Crystal, Symmetry, Method, Remark, Result
cubic Tl3TaS4, I-43m, r²SCAN+rVV10, -, Tl 6s orbital occupancy per atom 1.9; Tl 6s-band center vs. VBM (occupied states) -3.57 eV; Tl 6p orbital occupancy per atom 1.0; Ta 5d orbital occupancy per atom 3.6; S 3p orbital occupancy per atom 4.5; S 3p-band center vs. VBM (occupied states) -1.61 eV
La4InSnO, Cmcm, r2SCAN, -, computed energy band gap 0.00 eV
monoclinic Au4In3Sn3, Cm, r2SCAN, -, Sn 5s orbital occupancy per atom 1.6; occupied Sn 5s band center relative to the Fermi level -7.00 eV; Sn 5p orbital occupancy per atom 2.6; occupied Sn 5p band center relative to the Fermi level -3.42 eV
BaCa6O(AsO4)4, R-3m, HSE06, -, computed energy band gap 4.54 eV
monoclinic Ca2InBi6, C2/m, r²SCAN+rVV10, -, formation enthalpy -0.33 eV per atom
MgInGa, Amm2, r2SCAN, "metallic, and in good metals electrons carry most of the heat", bulk-to-shear modulus ratio 4.26; longitudinal elastic wave velocity (vl) 3.47 km s⁻¹; S-wave velocity VS 1.47 km s⁻¹; average sound velocity 1.66 km s⁻¹; T_Debye 179 K; minimum lattice thermal conductivity 0.47 W/(m·K)
orthorhombic La3ZnO, Cmcm, r²SCAN+rVV10, -, worst-axis ρ0λ 25.7 ×10⁻¹⁶ Ω m²
monoclinic Pu(OH)2Br, P21/m, r²SCAN+U, -, mean Bader effective charge QB of Pu 2.18 e; mean Bader effective charge QB of O -1.30 e; mean Bader effective charge QB of H 0.57 e; mean Bader effective charge QB of Br -0.73 e
HfNi2As, P63/mmc, r2SCAN, -, reflectivity (450 nm) 40 %; reflectivity (550 nm) 45 %; reflectivity (633 nm) 46 %; reflectivity (650 nm) 45 %
tetragonal Ba2Zn, I4/mmm, r²SCAN+rVV10, -, reflectivity (450 nm) 42 %; reflectivity (550 nm) 51 %; reflectivity (633 nm) 60 %; reflectivity (650 nm) 61 %
CuPtSnS4, Imma, r2SCAN, -, mean Bader basin volume V_Bader of Cu 14.7 Å3; mean Bader basin volume V_Bader of Pt 16.6 Å3; mean Bader basin volume V_Bader of Sn 14.6 Å3; mean Bader basin volume V_Bader of S 22.1 Å3
tetragonal Pt9InSb2, P4/mmm, r2SCAN, -, mean Bader basin volume V_Bader of Pt 17.2 Å3; mean Bader basin volume V_Bader of In 13.1 Å3; mean Bader basin volume V_Bader of Sb 15.0 Å3